Simulation summary

When Cu_i-Zn_Si in diamond cubic Si in Fd-3m, #227 (charge 0, spin 1/2, about Cs symmetry, nucleus: Zn with 4 Si at 2.27 to 2.55 Å and 1 Cu at 2.32 Å, part of the defect, 2.55 Å from the atom with the most spin) is calculated with PBEsol on HSE06 geometries, the atomic spin population (Voronoi partitioning) is 0.067 electrons. When interstitial C next to interstitial O in 4H-SiC in P63mc (4H polytype, charge -1, spin 1/2, about Cs symmetry, nucleus: Si with 4 C at 1.83 to 1.89 Å, 2.61 Å from the atom with the most spin, mean of 2 alike) is calculated with r2SCAN on HSE06 geometries, the atomic spin population (Voronoi partitioning) is 0.037 electrons. We ran PBEsol on HSE06 geometries on the P_N defect in beta-Si3N4 (charge -1, spin 1/2, on the N site with 3 Si at a mean 1.74 Å, about C1 symmetry, nucleus: Si with 4 N at 1.71 to 1.73 Å, 4.77 Å from the atom with the most spin) (remark: this charge is never the stable one) and found that its atomic spin population (Voronoi partitioning) is 0.020 electrons. When the C_i defect in monoclinic HfO2 (charge +1, spin 1/2, about C1 symmetry, nucleus: Hf with 7 O at 2.05 to 2.34 Å and 1 C at 2.32 Å, 2.32 Å from the atom with the most spin) is calculated with r2SCAN on HSE06 geometries, the atomic spin population (Voronoi partitioning) is -0.010 electrons. We ran r2SCAN on HSE06 geometries on F_i-As_Si in alpha-quartz SiO2 in P3_221, #154 (charge -1, spin 1/2, about C1 symmetry, nucleus: Si with 4 O at 1.60 to 1.63 Å, 3.07 Å from the atom with the most spin) (remark: this charge is never the stable one) and found that its atomic spin population (Voronoi partitioning) is 0.006 electrons.